With r²SCAN+rVV10, we obtain for monoclinic (P21/c) Hf0.5Zr0.5O2 with Mg on 6.25% of the cation sites and compensating vacancies on 3.12% of the O sites (clamped to the polar phase's (001) plane at -2% biaxial strain, in its own lowest orientation, one quasi-random Hf15Zr15Mg2O62 cell) a mean Born effective charge of Mg of 2.24 e, a mean Born effective charge of Hf of 5.10 e, a mean Born effective charge of Zr of 5.19 e and a mean Born effective charge of O of -2.56 e. With r²SCAN+rVV10, we obtain for Mg-substituted m-phase Hf0.5Zr0.5O2 (P21/c) with a Mg cation fraction of 3.12% and a compensating O-vacancy fraction of 1.56% (Zr16Hf15MgO63 SQS supercell, one configuration, matched to the polar phase's (111) plane at 0% biaxial strain, own lowest-energy orientation) (remark: the monoclinic phase is strongly distorted) a mean Born effective charge of Mg of 2.29 e, a mean Born effective charge of Hf of 5.20 e, a mean Born effective charge of Zr of 5.28 e and a mean Born effective charge of O of -2.62 e. With r²SCAN+rVV10, we obtain for polar orthorhombic (Pca21) HfO2 with Mg on 3.12% of the cation sites and compensating vacancies on 1.56% of the O sites ((001)-oriented film at -3% biaxial strain, single Hf31MgO63 special quasirandom structure) a mean Born effective charge of Mg of 2.25 e, a mean Born effective charge of Hf of 5.18 e and a mean Born effective charge of O of -2.58 e.